DFT results

Within rev-vdW-DF2//r2SCAN+rVV10, the reaction O-H* + SiMe2(nOct)(NMe2) → O-SiMe2(nOct)* + HNMe2 (SiMe2(nOct)(NMe2) = (dimethylamino)dimethyl(octyl)silane) on a-HfO₂ with a surface OH coverage of 6.7 per nm² (cell footprint 2.39 nm²) (remark: r2SCAN+rVV10 missed its lab check on barriers; a lower path may exist; one patch of a glass that a learned potential made) is found to have an energy of the transition state with respect to the separated reactants of -0.14 eV.